Calculated properties

Calculations on Fe6SiGe (P4/mmm) (no spin) with DFT (PBEsol) yield a DOS near EF (about ±0.2 eV) of 1.707 states/eV per atom and an energy relative to the ferromagnetically initialized state of 177.3 meV per Fe atom.

With DFT-LDA, we obtain for C₁₂H₁₂S₄ (P2₁/c, no. 14) (at 2 GPa) a hole effective mass (harmonic mean over directions) of 0.628 m₀.

With HSE06 hybrid DFT, we obtain for Hf₄GaGeSi₂ (P6̄m2, no. 187) an atomic volume of 20 Å3/atom.

Calculations on PtCoNi (P3m1) with DFT-LDA yield a formation enthalpy of 0.1 eV/atom.